First-principles data

[PBEsol ΔSCF on r2SCAN+rVV10 geometries] pristine Mo(110), surface Mo atom (bonded to 10 Mo, and to O of the adsorbate; 0.1 Å above the adsorbate-free surface's top heavy atom; one of 2 alike) beside intact adsorbed SO2, adsorbed at an areal density of 0.89/nm² (remark: at best metastable, as a reacted form is lower): core-level Mo 3d5/2 binding energy (from the Fermi level, calibrated to one measured line) = 227.87 eV, core-level Mo 3d5/2 binding-energy shift (relative to the substrate's own line) = -0.03 eV
[HSE06 ΔSCF on r2SCAN+rVV10 geometries] a-SiO2 (4.1 F/nm²), Mo atom (bonded to 4 N) of intact adsorbed Mo(NtBu)2(NMe2)2, adsorbed at an areal density of 0.69/nm² (remark: its lab check passed, but had no case like this; one small patch, and a learned potential made the glass; the surface is metastable, as it has a lower form; its calibration, in a metal, may not carry over; less sure for a transition metal in a compound): core-level Mo 3d5/2 binding energy (from the vacuum level of the adsorbate-free surface, calibrated to one measured line) = 236.82 eV